## Nb monomer at an A step (square microfacet) on Re(0001)
transition-state theory on RPBE with r²SCAN+rVV10's prefactor results
remark: the same calculation in r2SCAN+rVV10 missed its lab check on barriers
hopping rate per path for step descent at 25 °C: 0.030 s⁻¹
hopping rate per path for step descent at 100 °C: 19 s⁻¹
hopping rate per path for step descent at 250 °C: 30000 s⁻¹
hopping rate per path for step descent at 400 °C: 1.7e+06 s⁻¹